First-principles data

formula	space group	method	reciprocal screening length [Å⁻¹]
PbP7 (lead phosphide)	P21/c, monoclinic	a fit to the RPA's screening (on r²SCAN's bands)	1.22
chalcopyrite copper aluminum disulfide	-	a fit to the RPA's screening (on r²SCAN's bands)	1.30
SrCd2P2 (strontium cadmium phosphide)	P-3m1, trigonal	a fit to the RPA's screening (on r²SCAN's bands)	1.24
Al4B6O15	R3, rhombohedral	a fit to the RPA's screening (on r²SCAN's bands)	1.45